Calculated properties

YSc3Al2N6 (Pm) was studied in HSE06 (remark: doubtful: it includes the strain energy of another functional's geometry), where its enthalpy of mixing ΔH_mix from the P2/m end members YSc5N6 and YAl5N6 equals 84.77 meV/atom.
Within r2SCAN+rVV10, Ta3Bi2S6 (P63/mcm) is found to have a density of states within about 0.4 eV of the Fermi energy of 0.362 states/eV per atom.
Within AM05, the (10-10) surface of Mg2Ga (R32) (6.2 Å film) is found to have a density of states within about 0.2 eV of the Fermi energy of 0.422 states/eV per atom.
Within LAK, a neutral vacant Sn site (site 6 of 6) in trigonal Sn6Ge5Si (No. 156) (periodic cell with 36 atoms) is found to have a density of states within about 0.4 eV of the Fermi energy of 0.182 states/eV per atom.
Within r²SCAN, orthorhombic Au4TiMg(010) surface (No. 65) (t_film = 8.6 Å) is found to have a surface energy σ of 1.62 J m-2.
orthorhombic IrBaO2 (No. 63) was studied in r²SCAN, where its average volume per atom equals 17.2 A^3/atom.
Within r²SCAN, orthorhombic CdPb2SSe2 (No. 44) is found to have an a-axis lattice constant of 4.169 Å, a b of 6.017 Å, a cell length c of 12.59 Å, a ρ_calc of 7.537 g/cm^3, an average nearest-neighbour interatomic distance of 2.884 Å and a minimum distance between any two atoms of 2.742 Å.
Within optPBE-vdW, orthorhombic GaZn2AgSe4 (No. 42) is found to have an average electron effective mass of 0.06 m₀.
A Pd atom occupying a Pt lattice site (site 2 of 2) in orthorhombic AlPt2 (No. 62) (12.5% Pd doping) was studied in BLYP, where its density of states within about 0.4 eV of the Fermi energy equals 0.351 states/eV per atom.
Within HSE12, TaW3S2Se6 (Pmm2) is found to have a density of states within about 0.4 eV of the Fermi energy of 0.223 states/eV per atom.
Within r²SCAN, a P atom occupying a Te lattice site in tetragonal Zr5Te4 (No. 87) (1/12 substitution) is found to have a density of states within about 0.4 eV of the Fermi energy of 0.668 states/eV per atom.
A neutral S interstitial in tetragonal In5S8 (No. 119) (26-atom cell, S-rich growth conditions) was studied in PET-OMAD-S (machine-learned potential), where its formation energy E_f equals -1.06 eV.
Within PBEsol, tetragonal Nb2S(100) surface (No. 129) (t_film = 8.3 Å) is found to have a density of states within about 0.2 eV of the Fermi energy of 0.744 states/eV per atom.
Within AM05+U, a Ga atom occupying a Fe lattice site in rhombohedral FeBa3O4 (No. 167) (1/4 substitution) is found to have a largest atomic spin magnetic moment of 3.670 μ_B.
Within r²SCAN, tetragonal Cu4Pd11AgB2 (No. 123) (mid pair) (remark: doubtful) is found to have a defect–defect interaction energy (negative if attractive) of 0.186 eV.
Within LDA, a neutral vacant Ca site (site 5 of 5) in monoclinic MnCa5P4 (No. 8) (supercell size: 30 atoms, reference: pure elements) (remark: not the ground state; doubtful: it includes the strain energy of another functional's geometry) is found to have a formation energy E_f of 3.31 eV.
Neutral antisite Al on the P sublattice (site 2 of 2) in monoclinic ordered Ga0.5Al2.5N2P (No. 8) (periodic cell with 24 atoms) was studied in r²SCAN, where its calculated highest occupied to lowest unoccupied eigenvalue gap equals 0.000 eV.
orthorhombic AuTa5(100) surface (No. 65) (t_film = 3.4 Å) was studied in r²SCAN, where its average nearest-neighbour interatomic distance equals 2.538 Å, its film thickness (nucleus to nucleus) equals 2.281 Å and its minimum distance between any two atoms equals 2.429 Å.
A Zn atom occupying a Ga lattice site in cubic GaCoRhFe (No. 216) (1/8 substitution) was studied in PBEsol, where its cell spin magnetic moment equals 38.35 μ_B and its largest atomic spin magnetic moment equals 3.010 μ_B.
Within HSE06, tetragonal ZnPt2SrGe(100) surface (No. 119) (t_film = 6.5 Å) is found to have a calculated energy band gap of 0.00 eV.
A Se atom occupying a N lattice site in tetragonal Be2CaN2 (No. 140) (1/16 substitution) was studied in rSCAN, where its calculated largest energy gap near the Fermi level equals 2.732 eV and its calculated highest occupied to lowest unoccupied eigenvalue gap equals 0.000 eV.
A neutral interstitial O atom in rhombohedral Ga5In2PAs6 (No. 160) (periodic cell with 42 atoms) was studied in HSE06, where its calculated largest energy gap near the Fermi level equals 0.747 eV and its calculated highest occupied to lowest unoccupied eigenvalue gap equals 0.747 eV.
A (0001)-oriented slab of Zn6CuZr2 (around 11 Å in thickness, indices relative to the ordered structure's axes) was studied in N12, where its WF equals 4.13 eV.
monoclinic ThRb2Cl2I4 (No. 12) was studied in HSE06, where its a-axis lattice constant equals 13.61 Å, its b equals 8.632 Å and its cell length c equals 6.788 Å.